First-principles data

We ran hybrid DFT (HSE06) on AlLaSeS in Pm and found that its volume is 23.6 Å³ per atom.

We ran MACE-MPA-0 (machine-learned potential) on SnTi$_4$C$_2$Se in P-6m2 and found that its elastic constant C44 is 108.4 GPa, its Poisson's ratio (Hill average) is 0.232, its longitudinal speed of sound in a polycrystal is 7.115 km/s, its transverse speed of sound in a polycrystal is 4.203 km/s and its elastic Debye temperature is 572.4 K.